DFT results

| Compound | Case | Functional | Remark | E_bind (E_F at Si VBM, relative to interstitial H at 5.5 Å depth in Si, positive = bound) [eV] | E_b (relative to H_i at 5.5 Å depth in Si, E_F = E_V + E_g/2 of Si, positive if bound) [eV] | E_b (relative to H_i at 5.5 Å depth in Si, E_F = E_C of Si, positive if bound) [eV] |
|---|---|---|---|---|---|---|
| an O vacancy with added H near the interface of Si4O5N2 on Si(001) | 0.6 Å into the Si from interface 2 | HSE | one site in one model; a nearby site is lower; a lower state of another sort isn't counted; not checked against measurements | 0.79 | 0.79 | 0.82 |